[r²SCAN] Zr6Fe0.75Pt0.25Sb2 (P-62m), random solid solution: formation energy = -0.6 eV per atom
[r²SCAN] hexagonal S4 Ti3 (P6_3/m): formation energy = -1.7 eV per atom
[r²SCAN] monoclinic La1 O4 Sr1 (Cm): formation energy = -2.5 eV per atom
[r²SCAN+rVV10] monoclinic Al2 Br8 Sr1 (P2/c): formation energy = -1.6 eV per atom
[r²SCAN] BaZrxNb1−xO3 (x = 0.75) (Pm-3m), random solid solution: formation energy = -3.5 eV per atom
[r²SCAN+rVV10] tetragonal Ag1 Al1 Te4 Zn2 (I-42m): formation energy = -0.5 eV per atom
[r²SCAN] tetragonal Ba3 Lu2 O6 (I4/mmm): formation energy = -3.3 eV per atom
[r²SCAN+U] YTixFe1−xO3 (x = 0.25) (Pnma), random solid solution: formation energy = -3.1 eV per atom
[r²SCAN] TiIr0.75Zn2.25 (Pm-3m), random solid solution: formation energy = -0.4 eV per atom
[r²SCAN] triclinic Ce1 Hf3 O8 (P-1): formation energy = -3.7 eV per atom
[r²SCAN+rVV10] monoclinic Cl1 Pu1 Te1 (P2_1/m): formation energy = -1.9 eV per atom
[r²SCAN+rVV10] orthorhombic Hg3 Rb2 S4 (Ibam): formation energy = -0.7 eV per atom
[r²SCAN] cubic Ca1 In5 O8 (F-43m): formation energy = -2.0 eV per atom
[r²SCAN+rVV10] Ti2TeSe3 (C2/m): formation energy = -1.2 eV per atom
[r²SCAN] Al3BC3 (R-3m), random solid solution (remark: The cell didn't keep the structure that is given, since its atoms lie 0.30 Å (rms) from their sites, so its values are those of a distorted form): formation energy = 0.0 eV per atom
[r²SCAN+rVV10] CdS1−xTex (x = 0.1) (P6_3mc), random solid solution: formation energy = -0.7 eV per atom
[r²SCAN] orthorhombic Ni1 Sn1 Y1 (Pnma): formation energy = -0.7 eV per atom
[r²SCAN] alpha-NaFeO2-type SrHfN2: formation energy = -1.6 eV per atom
[r²SCAN] In0.883Al0.117N (P63mc), random alloy: formation energy = -0.3 eV per atom
[r²SCAN+rVV10] Te (R-3m): formation energy = 0.1 eV per atom; vs experiment: Te (amorphous): formation enthalpy = 2.7 kcal/mol, or 0.117 eV/atom (298 K, relative to crystalline Te)
[r²SCAN] monoclinic Ba1 O4 Sc2 (C2/c): formation energy = -3.6 eV per atom
[r²SCAN+rVV10] NaCu2HfCl8 (P-1): formation energy = -1.6 eV per atom
[r²SCAN+rVV10] Nb2PdSe2S4 (C2/m): formation energy = -0.9 eV per atom
[r²SCAN] RuxGe1−xO2 (x = 0.75) (P4_2/mnm), random solid solution: formation energy = -1.3 eV per atom
[r²SCAN] Hf4TiN5 (I4/m): formation energy = -1.9 eV per atom
[r²SCAN] monoclinic Al2 Ca1 O4 (P2_1/m): formation energy = -3.3 eV per atom; vs experiment: Al2 Ca1 O4 (P21/c): formation enthalpy = -2327 kJ/mol (298 K)
[r²SCAN] ZnSe1−xOx (x = 0.036) (F-43m), random solid solution: formation energy = -0.9 eV per atom
[r²SCAN] SrZrxSn1−xO3 (x = 0.5) (I4/mcm), random solid solution (remark: The cell didn't keep the structure that is given, since the atoms of one kind of site moved 0.34 Å together, so its values are those of a distorted form): formation energy = -3.0 eV per atom
[r²SCAN+rVV10] Pb0.75V0.25O (P4/nmm), random alloy: formation energy = -1.4 eV per atom
[r²SCAN] orthorhombic CaZrO3 (Pnma): formation energy = -3.6 eV per atom; vs experiment: formation enthalpy = -1766.9 kJ/mol (perovskite, 298.15 K)
[r²SCAN] ZnxMg1−xAl2O4 (x = 0.875) (Fd-3m), random solid solution: formation energy = -2.9 eV per atom
[r²SCAN] cubic C1 Hf4 N3 (Pm-3m): formation energy = -1.7 eV per atom